First-principles data

Within DFT-PBE, RuNb2N3 (No. 189) is found to have a density of 8.611 g/cm³, a mean distance to the nearest neighbour of 2.185 Å, a lattice constant a of 5.195 Å, a lattice constant c of 5.428 Å and a mean distance from the Ru site to its 6 nearest neighbours of 2.238 Å. Al4Sb3P (P-43m) was studied in DFT-PBE, where its density equals 3.789 g/cm³, its mean distance to the nearest neighbour equals 2.541 Å, its lattice constant a equals 6.045 Å and its mean distance from the Al site to its 4 nearest neighbours equals 2.621 Å. Within DFT-PBE, zinc-blende BP (F-43m) (+1.6% biaxial strain in the (001) plane) is found to have a density of 2.881 g/cm³, a mean distance to the nearest neighbour of 1.985 Å, a shortest distance from P to its first shell of neighbours of 1.985 Å, a longest distance from P to its first shell of neighbours of 1.985 Å and a strain normal to the (001) plane of -0.687 %. Experimentally, unstrained BP (cubic, F-43m) has a density of 2.97 g/cm³ (theoretical density). ordered Ca0.5Sr0.5SnO3 (No. 225) was studied in DFT (r2SCAN), where its density equals 5.782 g/cm³, its mean distance to the nearest neighbour equals 2.190 Å, its lattice constant a equals 8.091 Å and its mean distance from the Ca site to its 12 nearest neighbours equals 2.861 Å. Hg2AsF (No. 187) was studied in DFT-PBE, where its density equals 8.343 g/cm³, its mean distance to the nearest neighbour equals 2.651 Å, its lattice constant a equals 4.591 Å, its lattice constant c equals 5.398 Å and its mean distance from the F site to its 4 nearest neighbours equals 2.663 Å. TaWGa6 (C2/m) was studied in DFT-PBE, where its density equals 10.23 g/cm³, its mean distance to the nearest neighbour equals 2.704 Å, its lattice constant a equals 9.432 Å, its lattice constant b equals 3.887 Å, its lattice constant c equals 7.572 Å and its β of the conventional cell equals 113.7 °. Within DFT-PBE, Al2NAs (No. 156) is found to have a density of 3.634 g/cm³, a mean distance to the nearest neighbour of 2.063 Å, a lattice constant a of 3.552 Å, a lattice constant c of 5.976 Å and a mean distance from the As site to its 4 nearest neighbours of 2.380 Å. TaCo2 (No. 227) was studied in DFT-PBEsol, where its density equals 13.57 g/cm³, its mean distance to the nearest neighbour equals 2.482 Å, its lattice constant a equals 6.638 Å and its mean distance from the Co site to its 6 nearest neighbours equals 2.347 Å. In experiments on it, a = 6.72 Å (MgCu2 type (C15)). In experiments on TaCo2 (α, MgZn2 type, P63/mmc), the density is 12.73 g/cm³ (X-ray density, X-ray diffraction). PbBi (No. 123) was studied in DFT-PBE, where its density equals 10.69 g/cm³. Fe2CoAg (Pmmm) was studied in DFT-PBEsol, where its density equals 9.214 g/cm³, its mean distance to the nearest neighbour equals 2.435 Å, its lattice constant a equals 2.675 Å, its lattice constant b equals 3.451 Å, its lattice constant c equals 5.438 Å and its mean distance from the Ag site to its 12 nearest neighbours equals 2.691 Å. LaIn2N3 (P-3m1) (P3m1 order with 33% unlike pairs) was studied in DFT-PBEsol, where its density equals 7.973 g/cm³, its mean distance to the nearest neighbour equals 2.408 Å, its lattice constant a equals 3.478 Å and its lattice constant c equals 16.33 Å. Cs2HgSe (No. 225) was studied in DFT-PBEsol, where its density equals 5.989 g/cm³, its mean distance to the nearest neighbour equals 3.662 Å, its lattice constant a equals 8.457 Å and its mean distance from the Se site to its 8 nearest neighbours equals 3.662 Å.